Calculated properties

Crystal & Symmetry & Functional & Result \\
\hline
Rh$_{3}$Dy$_{2}$Si$_{5}$ & Ibam, #72 & r2SCAN & ε$_{2}$^inter(3 eV) 12; ε$_{2}$^inter(5 eV) 10 \\
TiLiRb$_{2}$F$_{6}$ & Immm, #71 & r2SCAN+U & hole mass parallel to the c-axis 15 m0; hole eff. mass (a direction) 29 m0; m*$_{h}$,b 34 m0 \\